Relaxed structures from a DFT study of these cases:
- a Ga dangling bond (backed by three N) with added SH near the interface of Al2SiO5 on GaN(0001)
- a Ga dangling bond (backed by three N) near the interface of Al2SiO5 on GaN(0001)

They can include metastable forms and reference structures, such as a clean host or a free molecule. Learned potentials proposed many of the starting structures, and made any amorphous part.

A periodic cell (Al30Ga75H4N75O76SSi15, charge +2), relaxed in r2SCAN:
276
Lattice="11.4785 0 0 -0.4415 11.47 0 0.5053 -0.5656 23.5528" pbc="T T T"
N 3.59 0.901 0.024
N 10.274 7.814 0.04
N 0.992 10.106 0.038
N 0.474 1.638 0.066
N 2.704 3.939 0.08
N 8.076 5.526 0.079
N 7.237 8.586 0.064
N 9.382 10.845 0.086
Ga 8.456 0.681 0.538
Ga 5.385 1.473 0.493
Ga 3.638 7.511 0.542
Ga 7.57 3.718 0.578
Ga 4.512 4.489 0.576
Ga 1.408 5.263 0.608
Ga 9.883 5.973 0.59
Ga 6.703 6.801 0.638
Ga 0.575 8.302 0.64
Ga 5.843 9.812 0.575
Ga 2.814 10.534 0.589
Ga 2.249 2.171 0.688
Ga 10.705 2.985 0.664
Ga 8.947 9.053 0.727
Ga -0.329 11.354 0.72
N 8.462 0.672 2.505
N 5.389 1.438 2.474
N 7.588 3.732 2.533
N 4.505 4.487 2.547
N 3.608 7.549 2.531
N 5.837 9.872 2.535
N 2.288 2.183 2.612
N 10.688 2.972 2.604
N 1.419 5.284 2.566
N 9.821 6.027 2.558
N 6.716 6.8 2.59
N 0.552 8.319 2.578
N 8.943 9.088 2.643
N 2.75 10.608 2.552
N -0.352 11.369 2.638
Ga 6.7 0.181 3.172
Ga 3.637 0.917 3.189
Ga 0.527 1.693 3.246
Ga 8.906 2.461 3.172
Ga 5.821 3.22 3.165
Ga 2.741 3.991 3.184
Ga 11.138 4.763 3.21
Ga 8.044 5.52 3.179
Ga 4.936 6.277 3.167
Ga 1.873 7.05 3.22
Ga 10.268 7.802 3.224
Ga 7.149 8.587 3.2
Ga 4.067 9.329 3.172
Ga 0.996 10.101 3.225
Ga 9.346 10.886 3.227
N 6.699 0.191 5.135
N 8.91 2.474 5.131
N 5.815 3.234 5.127
N 2.727 3.998 5.15
N 8.035 5.532 5.141
N 4.927 6.294 5.13
N 4.053 9.352 5.141
N 3.616 0.937 5.154
N 0.528 1.706 5.195
N 11.132 4.77 5.16
N 1.851 7.068 5.173
N 10.252 7.836 5.18
N 7.139 8.602 5.158
N 0.973 10.122 5.179
N 9.349 10.901 5.177
Ga 6.689 6.804 5.746
Ga 11.565 -0.078 5.806
Ga 8.461 0.706 5.775
Ga 5.372 1.462 5.775
Ga 2.3 2.221 5.802
Ga 10.674 2.989 5.773
Ga 7.579 3.745 5.753
Ga 4.491 4.515 5.763
Ga 1.419 5.281 5.788
Ga 9.803 6.042 5.766
Ga 3.622 7.57 5.788
Ga 0.541 8.346 5.816
Ga 8.907 9.109 5.775
Ga 5.807 9.877 5.77
Ga 2.739 10.627 5.802
N 8.462 0.727 7.735
N 5.355 1.478 7.734
N 10.676 3.006 7.731
N 7.572 3.755 7.714
N 4.477 4.527 7.725
N 1.415 5.302 7.746
N 9.806 6.06 7.72
N 6.675 6.815 7.705
N 3.611 7.577 7.747
N 5.792 9.893 7.733
N 11.553 -0.062 7.779
N 2.289 2.231 7.785
N 0.536 8.377 7.788
N 8.896 9.131 7.75
N 2.72 10.636 7.774
Ga 6.689 0.215 8.332
Ga 5.796 3.267 8.349
Ga 11.134 4.785 8.347
Ga 8.022 5.553 8.284
Ga 10.236 7.848 8.322
Ga 7.106 8.597 8.306
Ga 3.612 0.938 8.401
Ga 0.505 1.733 8.372
Ga 8.915 2.514 8.353
Ga 2.727 4.035 8.392
Ga 4.918 6.294 8.381
Ga 1.856 7.078 8.399
Ga 4.035 9.347 8.399
Ga 0.965 10.165 8.444
Ga 9.332 10.929 8.355
N 8.037 5.576 10.216
N 6.685 0.242 10.278
N 0.481 1.747 10.347
N 8.929 2.548 10.328
N 5.786 3.286 10.311
N 11.14 4.806 10.304
N 4.914 6.278 10.349
N 10.218 7.877 10.299
N 7.089 8.597 10.276
N 3.605 0.929 10.393
N 2.705 4.053 10.376
N 1.834 7.101 10.363
N 4.032 9.322 10.358
N 9.291 10.952 10.365
N 0.941 10.213 10.468
Ga 8.843 9.13 10.737
Ga 7.565 3.83 10.831
Ga 9.791 6.074 10.82
Ga 8.406 0.788 10.922
Ga 5.37 1.491 10.91
Ga 2.267 2.246 10.869
Ga 6.686 6.794 10.87
Ga 0.514 8.381 10.913
Ga 5.788 9.909 10.865
Ga 11.479 0.006 11.009
Ga 10.685 3.061 10.976
Ga 4.469 4.528 11.04
Ga 1.384 5.336 11.007
Ga 3.613 7.546 11.076
Ga 2.774 10.599 11.106
O 5.996 10.199 12.621
O 2.219 2.118 12.734
O 7.509 3.881 12.706
O 9.775 5.791 12.662
O 6.926 6.514 12.663
O 0.305 8.355 12.735
O 8.296 1.194 12.803
O 5.426 1.77 12.794
O 3.58 7.049 12.838
O 11.051 0.454 12.911
O 11.104 3.204 12.883
O 4.165 4.123 12.921
O 1.133 5.483 12.93
O 3.174 10.233 12.884
H 10.199 9.728 13.049
S 9.04 9.048 13.132
Al 7.034 2.311 13.401
Al 0.633 1.845 13.523
Al 8.218 5.38 13.484
Al 3.83 2.137 13.59
Al 11.014 4.87 13.581
Al 2.369 6.395 13.841
Al 9.503 0.506 13.893
O 8.204 10.271 13.853
Si 6.411 10.018 14.117
Al 6.354 6.964 14.283
Si 0.603 8.651 14.256
Si 2.78 10.675 14.374
Si 4.38 4.595 14.475
O 1.202 10.126 14.493
O 3.369 0.773 14.556
O 9.263 4.412 14.655
O 6.055 8.584 14.693
O 5.648 5.467 14.809
O 8.055 6.723 14.755
O 1.629 7.563 14.962
O 7.134 2.48 15.07
O 4.137 3.1 15.128
O 10.804 8.079 15.136
O 6.55 -0.308 15.161
O 0.771 1.702 15.201
O 3.083 5.37 15.151
O 11.338 5.432 15.389
O 9.666 0.864 15.525
Al 9.138 7.722 15.666
O 3.538 10.218 15.82
Si 9.906 4.85 16.051
Al 0.439 6.954 16.297
O 8.6 9.215 16.298
Al 1.06 0.771 16.576
Si 6.686 2.419 16.573
Al 5.649 -0.378 16.654
O 5.313 1.495 16.802
Al 3.629 2.385 16.803
O 9.416 6.251 16.836
O 0.751 10.521 16.936
O 1.871 3.488 17.011
O 10.222 3.557 16.961
Al 2.889 5.037 17.031
Al 9.481 1.32 17.148
O 6.674 3.868 17.237
O 2.701 0.934 17.275
O 1.598 6.208 17.392
Al 2.685 10.608 17.396
O 7.726 1.513 17.505
O 11.302 8.021 17.595
O 3.956 6.586 17.725
O 6.563 10.093 17.738
Al 0.332 3.234 17.755
O 4.099 3.864 17.755
O 6.74 6.76 17.809
Si 8.17 9.672 17.772
O 11.334 1.378 17.882
Si 0.44 9.387 18.086
O 9.413 -0.326 18.192
O 4.254 10.796 18.192
O 2.093 9.069 18.264
Al 8.41 6.669 18.392
Al 2.484 7.33 18.503
Al 5.636 4.071 18.62
Si 5.348 6.882 18.588
O 8.524 8.425 18.745
O 9.224 2.438 19.225
O 8.926 5.21 19.244
Al 5.472 10.057 19.225
Al 10.759 0.133 19.29
O 11.424 3.998 19.281
O 4.969 8.301 19.293
O 11.242 10.175 19.277
Al 7.565 1.686 19.388
O 6.244 2.79 19.642
Si 9.812 3.949 19.634
O 5.412 5.555 19.588
O 7.112 0.04 19.957
O 2.066 6.915 20.073
O 10.679 0.866 20.941
O 5.354 10.011 21.088
O 1.753 -0.413 21.3
O 7.731 1.963 21.303
O 1.453 2.516 21.287
O 10.08 3.678 21.265
O 2.335 4.697 21.301
O 9.367 7.292 21.26
O 6.373 7.473 21.338
O 8.049 9.825 21.335
O 4.642 2.624 21.402
O 11.673 5.947 21.423
O 0.246 8.59 21.441
O 2.933 9.005 21.361
Si 6.277 2.921 21.517
Al 0.46 4.179 21.488
O 6.748 4.461 21.5
Al 5.699 5.846 21.542
Si 2.465 6.318 21.508
O 4.083 6.655 21.502
Al 4.615 8.422 21.542
Si 6.765 10.771 21.488
Al 9.459 2.052 21.674
Al 7.933 8.12 21.737
Al 0.86 0.956 21.769
Al 3.068 3.178 21.787
Si 10.857 7.265 21.828
Si 1.52 9.548 21.816
H 4.043 0.332 22.556
H 8.523 4.96 22.612
H 9.885 10.21 22.619
N 7.187 -0.364 23.255
N 6.334 2.663 23.404
N 2.314 6.494 23.355
N 9.465 1.893 23.514
N 11.689 4.13 23.475
N 5.483 5.692 23.534
N 4.632 8.714 23.498

A periodic cell (Al30Ga75H4N75O76SSi15), relaxed in r2SCAN:
276
Lattice="11.4785 0 0 -0.4415 11.47 0 0.5053 -0.5656 23.5528" pbc="T T T"
N 3.583 0.904 0.021
N 7.234 8.595 0.021
N 0.989 10.11 0.046
N 0.464 1.649 0.062
N 2.695 3.94 0.065
N 8.069 5.532 0.069
N 10.278 7.824 0.05
N 9.377 10.855 0.076
Ga 8.447 0.691 0.518
Ga 5.377 1.482 0.485
Ga 3.632 7.513 0.52
Ga 5.841 9.809 0.55
Ga 7.555 3.724 0.564
Ga 4.507 4.494 0.556
Ga 1.403 5.268 0.595
Ga 9.877 5.979 0.582
Ga 6.692 6.815 0.603
Ga 0.579 8.305 0.646
Ga 2.816 10.532 0.583
Ga 2.243 2.174 0.678
Ga 10.695 2.991 0.657
Ga 8.931 9.058 0.706
Ga -0.334 11.36 0.712
N 8.463 0.663 2.492
N 5.388 1.429 2.47
N 7.586 3.721 2.521
N 4.505 4.476 2.535
N 3.61 7.54 2.521
N 5.838 9.861 2.521
N 2.754 10.598 2.548
N 2.289 2.171 2.606
N 10.688 2.96 2.597
N 1.421 5.271 2.556
N 9.823 6.014 2.551
N 6.716 6.793 2.566
N 0.558 8.309 2.581
N 8.942 9.079 2.628
N -0.35 11.359 2.631
Ga 6.702 0.166 3.163
Ga 3.639 0.903 3.191
Ga 0.527 1.68 3.245
Ga 8.905 2.449 3.166
Ga 5.821 3.208 3.16
Ga 2.744 3.978 3.179
Ga 11.142 4.748 3.203
Ga 8.04 5.509 3.163
Ga 4.939 6.267 3.154
Ga 1.881 7.035 3.215
Ga 10.269 7.792 3.214
Ga 7.149 8.575 3.189
Ga 4.072 9.316 3.168
Ga 1.001 10.093 3.222
Ga 9.347 10.874 3.22
N 6.707 0.163 5.125
N 8.918 2.447 5.123
N 5.823 3.207 5.121
N 2.736 3.969 5.144
N 11.145 4.735 5.149
N 8.038 5.502 5.122
N 4.937 6.27 5.119
N 7.147 8.576 5.146
N 4.061 9.328 5.139
N 3.623 0.907 5.156
N 0.535 1.675 5.192
N 1.867 7.038 5.164
N 10.264 7.806 5.167
N 0.986 10.1 5.171
N 9.361 10.875 5.169
Ga 9.81 6.005 5.748
Ga 6.7 6.777 5.743
Ga 11.578 -0.111 5.819
Ga 8.469 0.676 5.777
Ga 5.381 1.433 5.779
Ga 2.307 2.191 5.807
Ga 10.682 2.956 5.779
Ga 7.589 3.716 5.754
Ga 4.502 4.49 5.761
Ga 1.429 5.253 5.791
Ga 3.635 7.545 5.795
Ga 0.56 8.32 5.804
Ga 8.918 9.08 5.773
Ga 5.817 9.848 5.776
Ga 2.746 10.595 5.822
N 8.473 0.681 7.728
N 5.367 1.435 7.732
N 10.687 2.952 7.734
N 7.588 3.71 7.71
N 4.494 4.49 7.716
N 1.431 5.262 7.743
N 9.819 5.994 7.685
N 6.694 6.774 7.695
N 8.923 9.081 7.734
N 5.81 9.852 7.735
N 11.576 -0.116 7.788
N 2.298 2.187 7.782
N 3.634 7.542 7.75
N 0.574 8.338 7.756
N 2.731 10.587 7.796
Ga 11.15 4.735 8.348
Ga 8.039 5.511 8.287
Ga 10.282 7.78 8.284
Ga 7.133 8.555 8.316
Ga 6.704 0.173 8.351
Ga 3.623 0.895 8.415
Ga 0.517 1.68 8.392
Ga 8.925 2.46 8.374
Ga 5.81 3.226 8.354
Ga 2.746 3.989 8.391
Ga 4.94 6.257 8.391
Ga 1.875 7.044 8.414
Ga 4.061 9.307 8.435
Ga 9.346 10.881 8.366
Ga 0.975 10.1 8.494
N 8.056 5.525 10.214
N 10.3 7.76 10.194
N 6.695 0.199 10.286
N 8.936 2.479 10.344
N 5.803 3.241 10.302
N 11.17 4.734 10.302
N 4.945 6.235 10.348
N 7.128 8.546 10.268
N 9.302 10.898 10.341
N 3.613 0.881 10.391
N 0.491 1.683 10.362
N 2.738 3.989 10.361
N 1.873 7.052 10.358
N 4.069 9.281 10.396
N 0.947 10.13 10.542
Ga 8.904 9.046 10.733
Ga 7.582 3.781 10.849
Ga 9.817 6.005 10.813
Ga 5.379 1.448 10.923
Ga 2.277 2.192 10.89
Ga 6.716 6.756 10.892
Ga 5.837 9.861 10.925
Ga 8.419 0.708 10.978
Ga 10.69 2.999 10.991
Ga 4.495 4.487 11.047
Ga 1.434 5.282 10.979
Ga 11.47 -0.057 11.052
Ga 3.644 7.496 11.113
Ga 0.53 8.284 11.061
Ga 2.798 10.557 11.147
O 6.236 10.176 12.629
O 2.211 2.083 12.747
O 7.528 3.851 12.7
O 9.788 5.669 12.672
O 6.923 6.492 12.687
S 9.761 8.697 12.742
O 5.428 1.77 12.783
O 11.012 0.41 12.936
O 8.298 1.097 12.851
O 11.097 3.175 12.895
O 4.184 4.114 12.91
O 1.232 5.424 12.884
O 3.676 7.004 12.872
O 1.07 8.073 12.891
H 10.2 9.954 12.94
O 3.312 10.357 12.915
Al 7.055 2.278 13.399
Al 0.598 1.793 13.536
Al 11.149 4.863 13.495
Al 8.199 5.422 13.526
Al 3.847 2.205 13.603
Al 2.27 6.621 13.806
Al 9.418 0.31 14.012
Si 6.498 10.047 14.186
Al 6.381 7.047 14.32
O 8.178 10.168 14.308
Si 4.343 4.703 14.447
Si 0.723 8.684 14.367
O 1.26 10.203 14.442
Si 2.84 10.763 14.396
O 3.42 0.859 14.621
O 8.135 7.001 14.713
O 5.96 8.637 14.741
O 5.643 5.536 14.797
O 8.843 4.453 14.858
Al 8.957 8.553 15.007
O 6.374 -0.261 15.121
O 7.059 2.43 15.064
O 4.118 3.198 15.13
O 3.035 5.461 15.1
O 10.795 8.306 15.14
O 0.8 1.703 15.201
O 11.214 5.373 15.243
O 1.579 7.573 15.215
O 9.709 0.948 15.552
O 3.503 10.258 15.86
Si 9.809 4.864 16.02
Al 0.073 6.953 16.404
Al 1.018 0.797 16.598
Si 6.627 2.439 16.563
O 8.758 9.183 16.579
Al 5.596 -0.357 16.658
O 5.262 1.53 16.844
Al 3.576 2.426 16.773
O 10.187 3.495 16.881
O 0.706 10.542 16.914
O 1.828 3.509 16.954
Al 2.799 5.094 16.956
O 9.662 6.198 16.952
Al 9.498 1.657 17.079
O 6.61 3.895 17.208
O 2.655 0.97 17.308
O 1.417 6.158 17.388
Al 2.648 10.645 17.418
O 7.726 1.584 17.484
Al 0.311 3.301 17.737
O 4.023 3.916 17.745
O 3.843 6.639 17.712
O 6.674 6.779 17.731
O 11.262 8.076 17.76
O 6.533 10.129 17.756
O 11.31 1.447 17.897
Si 8.149 9.708 17.931
Si 0.409 9.465 18.121
Al 8.401 6.745 18.244
O 4.214 10.829 18.218
O 2.058 9.119 18.287
O 9.314 -0.293 18.378
Al 2.307 7.33 18.433
Si 5.285 6.911 18.528
Al 5.576 4.095 18.587
O 8.346 8.426 18.933
O 9.201 2.522 19.203
O 11.366 4.083 19.245
O 8.834 5.282 19.242
Al 5.434 10.07 19.218
Al 10.714 0.225 19.276
Al 7.562 1.704 19.349
O 4.961 8.313 19.301
O 11.284 10.326 19.304
O 6.235 2.823 19.624
Si 9.754 4.046 19.621
O 5.37 5.588 19.551
O 7.042 0.094 19.983
O 2.045 6.945 20.052
O 10.671 0.932 20.948
O 5.337 10.014 21.092
O 1.778 -0.383 21.341
O 7.735 2.009 21.283
O 1.436 2.536 21.274
O 10.062 3.745 21.253
O 2.319 4.708 21.283
O 9.378 7.288 21.291
O 6.346 7.486 21.343
O 8.035 9.867 21.347
O 4.629 2.639 21.384
O 0.237 5.986 21.448
O 0.229 8.629 21.447
O 2.921 9.008 21.37
Si 6.268 2.94 21.47
Al 0.446 4.202 21.471
O 6.724 4.483 21.487
Al 5.671 5.861 21.49
Si 2.426 6.335 21.481
O 4.051 6.657 21.494
Al 4.608 8.416 21.5
Si 6.738 10.795 21.48
Al 9.453 2.108 21.659
Al 7.925 8.14 21.65
Al 0.845 0.975 21.76
Al 3.056 3.193 21.768
Si 10.865 7.292 21.84
Si 1.519 9.567 21.823
H 4.032 0.331 22.553
H 8.524 4.969 22.601
H 9.879 10.219 22.609
N 7.172 -0.349 23.255
N 6.324 2.67 23.387
N 2.306 6.497 23.353
N 9.456 1.909 23.502
N 11.68 4.136 23.465
N 5.472 5.695 23.516
N 4.625 8.716 23.485

A periodic cell (Al30Ga75H4N75O76SSi15, charge +1, net moment 1 μB), relaxed in r2SCAN:
276
Lattice="11.4785 0 0 -0.4415 11.47 0 0.5053 -0.5656 23.5528" pbc="T T T"
N 3.59 0.9 0.019
N 10.275 7.811 0.037
N 0.993 10.105 0.032
N 0.473 1.637 0.058
N 2.701 3.936 0.071
N 8.074 5.523 0.073
N 7.236 8.586 0.051
N 9.381 10.845 0.079
Ga 8.454 0.678 0.538
Ga 5.383 1.475 0.494
Ga 3.637 7.509 0.534
Ga 7.566 3.718 0.578
Ga 4.51 4.488 0.571
Ga 1.401 5.258 0.594
Ga 9.884 5.966 0.579
Ga 6.702 6.802 0.627
Ga 0.576 8.3 0.635
Ga 5.842 9.809 0.569
Ga 2.816 10.531 0.584
Ga 2.249 2.169 0.682
Ga 10.705 2.984 0.658
Ga 8.945 9.05 0.718
Ga -0.329 11.353 0.714
N 8.466 0.666 2.501
N 5.393 1.434 2.472
N 7.59 3.726 2.529
N 4.508 4.482 2.54
N 9.826 6.019 2.547
N 3.613 7.545 2.522
N 5.841 9.868 2.528
N 2.756 10.604 2.545
N 2.293 2.177 2.605
N 10.693 2.964 2.596
N 1.422 5.277 2.552
N 6.719 6.796 2.578
N 0.559 8.314 2.57
N 8.947 9.083 2.633
N -0.347 11.364 2.629
Ga 6.705 0.175 3.172
Ga 3.641 0.911 3.191
Ga 0.531 1.686 3.245
Ga 8.911 2.455 3.173
Ga 5.824 3.215 3.167
Ga 2.745 3.985 3.181
Ga 11.144 4.755 3.204
Ga 8.047 5.515 3.172
Ga 4.941 6.272 3.163
Ga 1.88 7.042 3.212
Ga 10.274 7.795 3.215
Ga 7.153 8.582 3.195
Ga 4.072 9.324 3.17
Ga 1.002 10.098 3.22
Ga 9.352 10.88 3.223
N 6.71 0.183 5.131
N 8.92 2.464 5.127
N 5.824 3.226 5.124
N 2.737 3.987 5.144
N 11.144 4.756 5.149
N 8.041 5.521 5.127
N 4.937 6.285 5.123
N 7.148 8.593 5.147
N 4.063 9.345 5.135
N 3.626 0.929 5.152
N 0.538 1.695 5.19
N 1.866 7.056 5.16
N 10.264 7.825 5.165
N 0.985 10.119 5.168
N 9.36 10.894 5.166
Ga 6.7 6.796 5.744
Ga 11.574 -0.089 5.811
Ga 8.473 0.694 5.783
Ga 5.383 1.453 5.78
Ga 2.308 2.211 5.808
Ga 10.685 2.976 5.777
Ga 7.59 3.736 5.755
Ga 4.5 4.507 5.765
Ga 1.429 5.271 5.786
Ga 9.812 6.028 5.752
Ga 3.634 7.563 5.789
Ga 0.558 8.339 5.801
Ga 8.917 9.102 5.769
Ga 5.818 9.868 5.773
Ga 2.75 10.617 5.807
N 8.48 0.71 7.737
N 5.37 1.466 7.734
N 10.69 2.987 7.729
N 7.586 3.741 7.711
N 4.49 4.516 7.722
N 1.431 5.29 7.737
N 9.818 6.035 7.691
N 6.691 6.803 7.695
N 3.631 7.57 7.745
N 8.914 9.118 7.727
N 5.809 9.884 7.729
N 11.565 -0.078 7.777
N 2.299 2.217 7.786
N 0.568 8.37 7.757
N 2.738 10.623 7.774
Ga 6.708 0.203 8.343
Ga 11.148 4.77 8.344
Ga 8.037 5.543 8.286
Ga 10.264 7.827 8.28
Ga 7.13 8.587 8.31
Ga 3.626 0.925 8.406
Ga 0.514 1.711 8.391
Ga 8.929 2.498 8.365
Ga 5.811 3.256 8.353
Ga 2.74 4.022 8.397
Ga 4.937 6.285 8.385
Ga 1.873 7.069 8.393
Ga 4.058 9.339 8.414
Ga 9.347 10.904 8.38
Ga 0.979 10.155 8.451
N 8.051 5.565 10.212
N 10.278 7.834 10.2
N 6.704 0.234 10.282
N 8.944 2.533 10.332
N 5.8 3.275 10.309
N 11.161 4.784 10.29
N 4.932 6.269 10.348
N 7.114 8.585 10.256
N 3.619 0.913 10.388
N 0.49 1.718 10.36
N 2.72 4.037 10.377
N 1.86 7.088 10.351
N 4.063 9.317 10.374
N 9.306 10.923 10.376
N 0.959 10.203 10.471
Ga 7.583 3.819 10.842
Ga 9.811 6.067 10.816
Ga 8.891 9.082 10.787
Ga 5.383 1.478 10.908
Ga 2.277 2.225 10.873
Ga 6.71 6.794 10.877
Ga 0.522 8.365 10.887
Ga 5.832 9.895 10.897
Ga 8.429 0.765 10.953
Ga 10.701 3.047 10.988
Ga 4.486 4.519 11.043
Ga 1.396 5.326 11
Ga 11.476 -0.027 11.067
Ga 3.631 7.536 11.075
Ga 2.792 10.586 11.122
O 9.755 5.574 12.613
O 6.116 10.213 12.63
O 2.245 2.083 12.734
O 7.463 3.859 12.712
O 6.873 6.453 12.669
O 0.363 8.34 12.718
O 8.333 1.236 12.807
O 5.419 1.756 12.788
O 3.572 7.057 12.841
S 9.173 8.342 12.844
O 11.059 0.454 12.944
O 11.147 3.172 12.89
O 4.169 4.126 12.921
O 1.129 5.485 12.921
O 3.195 10.247 12.909
Al 7.024 2.286 13.401
Al 0.658 1.814 13.532
Al 8.197 5.329 13.496
Al 3.843 2.135 13.604
Al 11.033 4.823 13.58
Al 2.334 6.439 13.835
H 8.667 9.735 13.754
Al 9.508 0.544 13.959
Si 0.566 8.707 14.239
Si 6.473 10.091 14.162
O 8.138 10.491 14.185
Al 6.341 6.993 14.277
Si 2.777 10.688 14.396
Si 4.35 4.623 14.47
O 1.183 10.175 14.48
O 3.403 0.781 14.593
O 9.228 4.377 14.703
O 6.118 8.624 14.703
O 5.591 5.519 14.835
O 8.024 6.67 14.773
O 1.598 7.61 14.957
O 6.348 -0.267 15.144
O 7.079 2.467 15.072
O 4.112 3.127 15.134
O 3.038 5.389 15.139
O 10.786 8.143 15.147
O 0.847 1.739 15.209
O 11.309 5.468 15.363
O 9.742 1.058 15.561
Al 9.103 7.75 15.602
O 3.467 10.209 15.868
Si 9.892 4.885 16.059
Al 0.409 6.995 16.28
O 8.603 9.176 16.381
Al 1.023 0.789 16.586
Si 6.645 2.42 16.576
Al 5.563 -0.359 16.665
O 5.262 1.525 16.846
Al 3.585 2.41 16.806
O 9.409 6.296 16.828
O 1.864 3.519 17.032
O 10.243 3.641 17.024
Al 2.876 5.071 17.015
O 0.703 10.537 16.953
Al 9.46 1.393 17.194
O 6.668 3.873 17.237
O 2.661 0.955 17.306
O 1.575 6.235 17.374
Al 2.634 10.629 17.429
O 7.685 1.51 17.506
O 11.281 8.025 17.618
O 4.084 3.899 17.749
O 3.934 6.618 17.728
Al 0.339 3.264 17.791
O 6.722 6.781 17.812
Si 8.14 9.682 17.818
O 6.534 10.108 17.754
O 11.332 1.411 17.916
Si 0.399 9.399 18.101
O 9.386 -0.299 18.211
O 4.21 10.809 18.224
O 2.053 9.091 18.294
Al 8.401 6.706 18.375
Al 2.449 7.349 18.495
Al 5.622 4.086 18.609
Si 5.329 6.899 18.589
O 8.468 8.449 18.824
O 9.208 2.456 19.177
O 8.923 5.239 19.233
Al 5.447 10.072 19.231
Al 10.743 0.154 19.29
O 11.429 4.004 19.338
O 4.951 8.311 19.316
O 11.203 10.183 19.297
Al 7.545 1.692 19.378
O 6.234 2.808 19.642
Si 9.791 3.966 19.622
O 5.399 5.567 19.586
O 7.09 0.055 19.968
O 2.059 6.915 20.069
O 10.667 0.885 20.942
O 5.346 10.018 21.097
O 1.744 -0.414 21.295
O 7.731 1.977 21.29
O 1.453 2.51 21.272
O 10.038 3.685 21.257
O 2.332 4.693 21.285
O 9.367 7.292 21.265
O 6.368 7.476 21.335
O 8.045 9.84 21.341
O 4.638 2.621 21.401
Al 0.449 4.175 21.438
O 11.672 5.947 21.419
O 0.245 8.588 21.438
O 2.93 9.009 21.355
Si 6.272 2.928 21.507
O 6.743 4.468 21.497
Al 5.693 5.851 21.533
Si 2.458 6.314 21.5
O 4.075 6.654 21.499
Al 4.612 8.42 21.524
Si 6.756 10.779 21.491
Al 9.449 2.059 21.685
Al 7.93 8.128 21.717
Al 0.854 0.956 21.762
Al 3.063 3.176 21.778
Si 10.857 7.265 21.826
Si 1.518 9.548 21.811
H 4.047 0.333 22.551
H 8.521 4.954 22.605
H 9.882 10.211 22.612
N 7.183 -0.36 23.258
N 2.31 6.489 23.348
N 6.333 2.664 23.397
N 9.46 1.891 23.519
N 11.684 4.123 23.451
N 5.481 5.691 23.526
N 4.63 8.712 23.488
